First-principles data

- TiAlAs(010) slab (Fdd2), 8.9 Å thick: PBE mean density of states in a window of roughly ±0.2 eV centred on EF 0.817 states/eV per atom
- Hf2CuAl3(010) slab (Cm), 6.4 Å thick: PBEsol mean density of states in a window of roughly ±0.2 eV centred on EF 0.712 states/eV per atom